DFT results

1. Pt2Sn2TaY (Pmn21): r2SCAN + SOC SOC-induced valence-band spin splitting 0.00 meV, valence-band spin-splitting strength αv 0.11 eV Å, spin splitting of the conduction band 21 meV, conduction-band spin-splitting coefficient α 0.35 eV Å
2. RbPbI2F (P4/mmm): r2SCAN + SOC SOC-induced valence-band spin splitting 0.00 meV, valence-band spin-splitting strength αv 0.00 eV Å, spin splitting of the conduction band 0.00 meV, conduction-band spin-splitting coefficient α 0.00 eV Å
3. HgK2Se4Sn (I-42m): r2SCAN + SOC SOC-induced valence-band spin splitting 0.00 meV, valence-band spin-splitting strength αv 0.05 eV Å, spin splitting of the conduction band 1 meV
4. Br4HfI2Tl2 (C2/m): r2SCAN + SOC SOC-induced valence-band spin splitting 0.00 meV, valence-band spin-splitting strength αv 0.00 eV Å, spin splitting of the conduction band 0.00 meV, conduction-band spin-splitting coefficient α 0.00 eV Å
5. Ge2P2Se6 (Pc): r2SCAN + SOC SOC-induced valence-band spin splitting 46 meV, valence-band spin-splitting strength αv 0.21 eV Å, spin splitting of the conduction band 25 meV
6. IO2SbSr (Cmcm): r2SCAN + SOC SOC-induced valence-band spin splitting 0.00 meV, valence-band spin-splitting strength αv 0.00 eV Å, spin splitting of the conduction band 0.00 meV, conduction-band spin-splitting coefficient α 0.00 eV Å
7. Bi2C3O9 (I213): r2SCAN + SOC SOC-induced valence-band spin splitting 0.00 meV, valence-band spin-splitting strength αv 0.05 eV Å, spin splitting of the conduction band 160 meV
8. Cd2O8Sn3 (C2/m): r2SCAN + SOC SOC-induced valence-band spin splitting 0.00 meV, valence-band spin-splitting strength αv 0.00 eV Å, spin splitting of the conduction band 0.00 meV, conduction-band spin-splitting coefficient α 0.00 eV Å
9. AgF5InLi (C2/c): r2SCAN + SOC SOC-induced valence-band spin splitting 0.00 meV, valence-band spin-splitting strength αv 0.00 eV Å, spin splitting of the conduction band 0.00 meV, conduction-band spin-splitting coefficient α 0.00 eV Å
10. BaH2S2 (Pnma): r2SCAN + SOC SOC-induced valence-band spin splitting 0.00 meV, valence-band spin-splitting strength αv 0.00 eV Å, spin splitting of the conduction band 0.00 meV, conduction-band spin-splitting coefficient α 0.00 eV Å
11. C6H2F4 (C2/c): r2SCAN + SOC SOC-induced valence-band spin splitting 0.00 meV, valence-band spin-splitting strength αv 0.00 eV Å, spin splitting of the conduction band 0.00 meV, conduction-band spin-splitting coefficient α 0.00 eV Å
12. C12H18S6 (R-3): r2SCAN + SOC SOC-induced valence-band spin splitting 0.00 meV, valence-band spin-splitting strength αv 0.00 eV Å, spin splitting of the conduction band 0.00 meV, conduction-band spin-splitting coefficient α 0.00 eV Å
13. C4H5N5O4 (Pc): r2SCAN + SOC SOC-induced valence-band spin splitting 0.00 meV, spin splitting of the conduction band 0.00 meV
14. CsF6ScSn (P3): r2SCAN + SOC SOC-induced valence-band spin splitting 4 meV, spin splitting of the conduction band 0.00 meV
15. CuS2Sb (Cc): r2SCAN + SOC SOC-induced valence-band spin splitting 11 meV, spin splitting of the conduction band 43 meV, conduction-band spin-splitting coefficient α 0.26 eV Å
16. C7H5NO4 (P-1): r2SCAN + SOC SOC-induced valence-band spin splitting 0.00 meV, valence-band spin-splitting strength αv 0.00 eV Å, spin splitting of the conduction band 0.00 meV, conduction-band spin-splitting coefficient α 0.00 eV Å